First-principles data

compound	system	theory	remark	result
the gas-phase reaction Sc(acac)3 → Sc(acac)2 + acac	acac: acetylacetonate	r²SCAN+rVV10//PBE0-D3(BJ)	not checked against measurements	reaction enthalpy at 298 K 425.8 kJ/mol
Ta_Si in CoSi2(111) (Si termination, depth 6.1 Å)	-	BEEF-vdW on rescaled rev-vdW-DF2 geometries	the same calculation in rev-vdW-DF2 missed its lab check on pure metals; the thin clean slab is slightly more stable with its upper planes slid	substitution energy (Ta taken from solid Ta, Si returned to solid Si) 0.57 eV
gas-phase reaction Sc(vinyl)3 → Sc(vinyl)2 + vinyl	-	PBE0-D3(BJ)	not checked against measurements	bond dissociation enthalpy at 298 K 337.7 kJ/mol; reaction entropy at 298 K and 1 bar 169 J/(mol K)
SiBr4 adsorbed on bare RuAl(110)	coverage 1.00 per nm², intact	r²SCAN+rVV10	this method missed its lab check; at best metastable, as a reacted form is lower in r2SCAN+rVV10	adsorption energy (negative if bound) -1.26 eV
the reaction CH2CCH2* → CH2CCH* + H* on Al/Rh-terminated RhAl(110)	-	rev-vdW-DF2	this method missed its lab check	activation barrier from the adsorbed reactant 0.80 eV; energy of the transition state relative to the gas-phase reactant -0.83 eV
[AlCl(H2O)5]²⁺(aq) ⇌ [AlCl(OH)(H2O)4]⁺(aq) + H⁺(aq)	-	ωB97M-V/SMD//B3LYP-D4 with no outer waters and a literature proton hydration energy	this method missed its lab check; the method's mean absolute error on like measurements is 4.1 log units	pKa at 25 °C -1.8; standard Gibbs energy of reaction at 25 °C -10.4 kJ/mol
CH3O adsorbed on the Ir(111) surface precovered with 7.8 × 10^14 Cl atoms/cm²	supercell area of 1.03 nm²	RPBE//rev-vdW-DF2	the same calculation in rev-vdW-DF2 missed its lab check on clean surfaces; the layer rearranges into a higher form than its reference, and a lower one may exist; the search may have missed a lower arrangement of the layer	formation energy (against CH4(g), H2O(g) and H2(g)) 2.79 eV; change in adsorption energy from the clean surface (positive if weaker) 0.80 eV
cluster of 2 Al atoms on the bare TiN(100) surface	most stable structure located, not reacted with the substrate	r²SCAN+rVV10	this method missed its lab check	binding energy per atom against isolated adatoms (positive if bound) 0.40 eV; energy to detach one atom as an isolated adatom 0.80 eV; energy per atom relative to the bulk metal 0.49 eV; binding energy per atom against free atoms (positive if bound) 3.25 eV